Computed values

- InGaZnO4 (amorphous), O atom (bonded to 2 In and 1 Ga; 1.74 Å from the defect) at interstitial H (charge +1; as a hydroxyl; nearest metals In at 2.5 Å, Ga at 2.6 Å, Ga at 2.7 Å, Zn at 2.7 Å and In at 3.0 Å): HSE06 on r2SCAN geometries (remark: such values missed their lab check; a learned potential made the glass) quadrupole coupling C_Q of ¹⁷O 3.51 MHz